Simulation summary

gold gallium sulfide AuGaS$_2$ (Cc) by r2SCAN -> mean polar LO phonon energy 33 meV